GGA-PBEsol run on rhombohedral intermetallic Cs₅CuBi₂ (space group R-3m, No. 166) finished: effective mass of electrons = 0.17 m_0
vdW-DF run on tetragonal BaSr₂GaO₄F (space group I4/mcm, No. 140), P replacing O, on 1 of 16 sublattice sites finished: net μ_spin per cell = 1 μB, maximum local spin moment = 0.525 μB
GGA-PBEsol run on hexagonal intermetallic Ba₃Al₅ (space group P6₃/mmc, No. 194), Ge replacing Al (3-fold site), on 1 of 20 sublattice sites finished: density of states N(E) averaged over approximately EF ± 0.4 eV = 0.473 states/eV per atom
N12 run on monoclinic calcium chromium tantalum oxide (Ca₂CrTaO₆) (space group C2/m, No. 12) (remark: not the ground state) finished: maximum local spin moment = 2.663 μB
r²SCAN run on (11-20) rhombohedral intermetallic Co₄Pd surface (space group R-3m, No. 166), 5.1 Å slab finished: work function φ = 4.47 eV
PBEsol+D3 run on cubic beryllium zinc telluride (BeZn₃Te₄) (space group P-43m, No. 215), I replacing Te, on 1 of 16 sublattice sites (remark: doubtful: it includes the strain energy of another functional's geometry) finished: substitution energy = 1.30 eV
SevenNet-0 (machine-learned potential) run on tetragonal Ta₂V₂Si₄AsP₃ (space group I4mm, No. 107) finished: average volume per atom = 14.6 Å3/atom
GGA-PBEsol run on ZrSc3N4 (space group Pm-3m), P substituting for N (next to 6 Sc), 1 in 16 finished: density of states N(E) averaged over approximately EF ± 0.4 eV = 0.157 states/eV per atom
HSE run on cubic intermetallic MnIrSn (space group F-43m, No. 216) finished: calculated VBM–CBM gap = 0.00 eV
GAM run on tetragonal cadmium tin tungsten oxide (CdSnWO₆) (space group P4₂nm, No. 102), (100) face, 9.7 Å slab finished: electron affinity χ = 5.00 eV
GGA-PBEsol run on NbAuAl (space group P-6m2) finished: average volume per atom = 16.6 Å3/atom
r²SCAN run on tetragonal intermetallic Ti₃Co₂Zn (space group P4/mmm, No. 123) finished: a = 3.011 Å, c = 9.021 Å, mass density = 6.635 g/cm^3, mean distance to the closest neighbouring atom = 2.583 Å, average distance d_avg from Co to the 8 nearest atoms = 2.564 Å
TPSS run on tetragonal CaGeN (space group P4/nmm, No. 129), neutral Ge vacancy, supercell size: 24 atoms finished: density of states N(E) averaged over approximately EF ± 0.4 eV = 0.198 states/eV per atom
GGA-PBEsol run on Pt4Ag (space group C2/m), (001) surface, 12.0 Å film finished: work function φ = 5.76 eV
r²SCAN run on tetragonal barium zinc germanide (BaZnGe₃) (space group I4mm, No. 107) finished: E_f = -0.35 eV/atom
r2SCAN+D3(BJ) run on orthorhombic LiBC₂O₄F₂ (space group Cmcm, No. 63), Cl replacing O (site 1 of 2), on 1 of 16 sublattice sites finished: net μ_spin per cell = 1 μB, maximum local spin moment = 0.198 μB
r²SCAN run on (11-20) rhombohedral CdHg₃S₂Te₂ surface (space group R3m, No. 160), 10.9 Å slab finished: electron affinity χ = 4.64 eV
HSE run on K2LiAlH6 (space group Fm-3m) finished: vL (polycrystal) = 6.274 km s⁻¹, aggregate shear-wave velocity VS = 3.910 km s⁻¹, Debye temperature ΘD from the average sound velocity = 563.4 K
BEEF-vdW run on rhombohedral Zr₄Co₇Ge₃Si₃ (space group R3m, No. 160), neutral Co vacancy (6-fold site), relative to the pure elements, supercell of 34 atoms (remark: doubtful: it includes the strain energy of another functional's geometry) finished: E_f = 2.69 eV
MS0 run on (11-20) hexagonal Zr₄SnC₂Sb surface (space group P-6m2, No. 187), 8.4 Å slab finished: work function φ = 3.62 eV
HSE run on (100) tetragonal intermetallic SrScPd₂Al surface (space group I-4m2, No. 119), 8.5 Å slab finished: work function φ = 3.30 eV
GGA-PBEsol run on Ag2CuInS4 (space group I-4), neutral Li interstitial, 32-atom cell finished: density of states N(E) averaged over approximately EF ± 0.4 eV = 0.559 states/eV per atom
r2SCAN+SOC run on cubic intermetallic ZrPtPdIn (space group F-43m, No. 216) (remark: doubtful: it includes the strain energy of another functional's geometry) finished: E_f = -0.85 eV/atom
TM run on cubic intermetallic Pd₇Cu (space group Fm-3m, No. 225), neutral Pd vacancy (next to 2 Cu and 10 Pd), 32-atom host supercell, Pd-rich regime (remark: doubtful: it includes the strain energy of another functional's geometry) finished: E_f = 1.74 eV
HSE run on tetragonal intermetallic Ti₂NbZn₃ (space group P4/mmm, No. 123) finished: density of states N(E) averaged over approximately EF ± 0.2 eV = 0.633 states/eV per atom
r2SCAN+rVV10+SOC run on tetragonal FeSi₂, Sb replacing Si, on 1 of 36 sublattice sites finished: density of states N(E) averaged over approximately EF ± 0.4 eV = 0.415 states/eV per atom
HSEsol+SOC run on Hg3S2Se (space group P3m1), (11-20) surface, 4.2 Å film finished: electron affinity χ = 4.06 eV
GGA-PBEsol run on tetragonal intermetallic W₂Ir₉Pt (space group P4/mmm, No. 123), neutral W antisite on the Ir site (site 3 of 4), relative to the pure elements, supercell of 48 atoms finished: E_f = 0.40 eV
r2SCAN+rVV10 run on tetragonal calcium nickel antimonide (CaNiSb₂) (space group P4/nmm, No. 129), (100) face, 4.3 Å slab finished: γ_surf = 0.73 J/m²
rev-vdW-DF2 run on orthorhombic AuSbTe₂ (space group Cmmm, No. 65), neutral Au interstitial, relative to the pure elements, supercell of 32 atoms finished: E_f = 1.25 eV
r²SCAN run on (101) tetragonal intermetallic Nb₂Co₂In surface (space group P4/mbm, No. 127), 7.0 Å slab finished: γ_surf = 2.17 J/m²
r²SCAN run on tetragonal intermetallic Ba₂Zn₃In₄Sn (space group P-4m2, No. 115), neutral Zn antisite on the In site (site 2 of 3), supercell size: 30 atoms finished: average outward breathing displacement of the defect's nearest neighbours = -0.118 Å, displacement d_max of the most displaced host atom = 0.118 Å